According to DFT-HSE06, a (001)-oriented surface of monoclinic TcSrO3 (C2/m) (8.2 Å film) has a mean nearest-neighbour distance of 1.963 Å, a slab thickness between the outermost nuclei of 6.673 Å and a smallest interatomic separation of 1.726 Å.
At the DFT-r2SCAN level, the (110) surface of Ba2IrO6 (Fm-3m) (11.4 Å film) shows a mean nearest-neighbour distance of 2.062 Å, a slab thickness between the outermost nuclei of 11.11 Å and a smallest interatomic separation of 1.809 Å.
According to DFT-r2SCAN, a (11-20)-oriented surface of rhombohedral Cu5AgCo (R3m) (3.9 Å film) has a mean nearest-neighbour distance of 2.430 Å, a slab thickness between the outermost nuclei of 3.058 Å and a smallest interatomic separation of 2.108 Å.
At the DFT-PBEsol level, a (001) surface slab of Ru6Ti5As (about 13 Å thick (on the ordered crystal's own axes), with Mn for the outermost Ti) shows a mean nearest-neighbour distance of 2.528 Å, a thickness between the outermost atoms of 10.74 Å and a first-neighbor distance from a substitutional site to the film's host atoms of 2.608 Å.